DFT results

DD-PBE0 on HSE06 geometries predicts that the Cu interstitial adjacent to O-site N in α-aluminum(III) oxide [R-3c, no. 167] (charge +3, spin 3/2, about C1 symmetry, nucleus: O with 4 Al at 1.89 to 2.17 Å and 1 Cu at 1.93 Å, 2.75 Å from the atom with the most spin) (remark: the sign means little, as η is near 1) has a quadrupole coupling eQVzz/h of ¹⁷O of -2.98 MHz.